DFT results

Calculations on Rb2SrZn2Se4 [C2/m] with evGW0@r2SCAN yield a calculated energy band gap of 3.31 eV.

With DFT (PBEsol), we obtain for the (11-20) face of PrCd$_{2}$ [P6/mmm] (10.2 Å film) a WF of 3.78 eV.

With DFT (PBEsol), we obtain for Y2Cu2Se [P-6m2] a volume of 20.8 Å³ per atom.

With r2SCAN+SOC, we obtain for the (110) face of La$_{2}$IrPd [Fm-3m] (10.1 Å film) a WF of 2.67 eV.

Calculations on the (001) face of Y$_{4}$Ge$_{2}$N [I4/mmm] (7.5 Å film) with optB88-vdW yield a WF of 2.89 eV.

Calculations on a 2D sheet of InAlS$_{3}$ [C2/m] (2 layers) with HSE06+D3 yield a calculated minimum vertical band gap of 2.836 eV.

With DFT (PBEsol), we obtain for a 2D sheet of titanium disulphide a WF of 5.76 eV.

Calculations on the (010) face of Na$_{2}$AgCl$_{3}$ [Immm] (11.1 Å film) with PBEsol+D3(BJ) yield an ionization potential (IP) of 5.50 eV.